SrCaMgP2 in Cmc21, (001) surface by r2SCAN meta-GGA (remark: may be polar) -> surface energy 0.82 J/m2
MgSO4·H2O in C2/c, (011) surface by r2SCAN+rVV10 -> surface energy 0.66 J/m2
Na<sub>5</sub>GaGe<sub>2</sub> in Ibam, (110)-oriented surface by r2SCAN meta-GGA -> surface energy 0.28 J/m2
CaNi<sub>2</sub>Ge<sub>2</sub> in I4/mmm, (001)-oriented surface, ISPIN = 1 by GGA-PBEsol -> surface energy 1.22 J/m2
KSnS<sub>3</sub> in P-1, (11-1)-oriented surface by r2SCAN+rVV10 -> surface energy 0.35 J/m2
La<sub>3</sub>SnSi in Cmmm, (311)-oriented surface by r2SCAN meta-GGA -> surface energy 0.88 J/m2
trilithium hexahydroaluminate in R-3, (11-20)-oriented surface by r2SCAN meta-GGA -> surface energy 0.45 J/m2
LiMnFeO<sub>4</sub> in Imma, (011)-oriented surface by r2SCAN+U -> surface energy 1.42 J/m2
As2Se2S in C2/m, (101) surface by r2SCAN+rVV10 -> surface energy 0.25 J/m2
Ca<sub>3</sub>Mg<sub>2</sub>Ni<sub>13</sub> in R-3m, (0001)-oriented surface by r2SCAN meta-GGA -> surface energy 1.44 J/m2
Cd2Si2SbP3 in C2, (30-1) surface by r2SCAN meta-GGA -> surface energy 0.67 J/m2
Hf3Zn5 in Cmcm, (001) surface by r2SCAN meta-GGA -> surface energy 1.77 J/m2